PBEsol predicts that SnGePb8 (Imm2) has a formation energy from the elements of 0.3 eV/atom. PBEsol predicts that KFeO3 (R-3) has a formation energy from the elements of -1.4 eV/atom. r2SCAN gives WMo2Co2 (I4mm) a formation energy from the elements of 0.1 eV/atom. HSE06 gives PtAu5 (P-62m) (remark: doubtful: it includes the strain energy of another functional's geometry) a formation energy from the elements of 0.0 eV/atom. HSE06 predicts that PdAuSn (F-43m) (remark: doubtful: it includes the strain energy of another functional's geometry) has a formation energy from the elements of -0.2 eV/atom. RPA@PBEsol gives Cr3Ge (Fm-3m) (remark: doubtful: it includes the strain energy of another functional's geometry) a formation energy from the elements of 0.0 eV/atom. LDA predicts that MgCd5SeTe5 (P3m1) has a formation energy from the elements of -0.4 eV/atom. HSE06 predicts that La2InTe (R-3m) has a formation energy from the elements of -1.2 eV/atom. PBEsol gives Zr2TiPd2Si3 (Cmc21) a formation energy from the elements of -1.0 eV/atom. PBEsol predicts that TaAu5 (P4/mmm) has a formation energy from the elements of -0.1 eV/atom. LDA gives Pb2Cd2STe3 (C2/m) (remark: doubtful: it includes the strain energy of another functional's geometry) a formation energy from the elements of -0.3 eV/atom. HSE06 predicts that Ca2MgHgAs4 (I-4m2) (remark: doubtful: it includes the strain energy of another functional's geometry) has a formation energy from the elements of -0.7 eV/atom. PET-OMat-S (machine-learned potential) predicts that CaCu3InS4 (Ama2) has a formation energy from the elements of -0.7 eV/atom. mBEEF gives CuInSeS (C2) (P1 ordering, 50% unlike pairs) (remark: doubtful: it includes the strain energy of another functional's geometry) a formation energy from the elements of -0.4 eV/atom. r2SCAN gives TiCoB2 (P21/c) a formation energy from the elements of -0.5 eV/atom. PBEsol predicts that Hf2VTiO8 (C222) has a formation energy from the elements of -3.2 eV/atom. HSE06 predicts that PtSnMoTe6 (P3m1) (remark: doubtful: it includes the strain energy of another functional's geometry) has a formation energy from the elements of -0.2 eV/atom. In experiments on CdSnAs2 (I-42d), the formation enthalpy is -60.7 kJ/mol, or -0.157 eV/atom. r2SCAN gives cadmium tin diarsenide (CdSnAs2) (Ama2) a formation energy from the elements of -0.2 eV/atom. rVV10 predicts that BiPbF7 (P-1) has a formation energy from the elements of -2.1 eV/atom. MS1 predicts that ScAgCuAl (F-43m) has a formation energy from the elements of -0.4 eV/atom. PBEsol predicts that CaLa2Se3 (P-3m1) has a formation energy from the elements of -2.0 eV/atom. WC gives BaHgIn (C2/m) (remark: doubtful: it includes the strain energy of another functional's geometry) a formation energy from the elements of -0.7 eV/atom. PBEsol predicts that Cs2PtAs2 (Cmcm) has a formation energy from the elements of -0.5 eV/atom. PBEsol gives PdFe8Pt3 (P2/m) a formation energy from the elements of -0.1 eV/atom.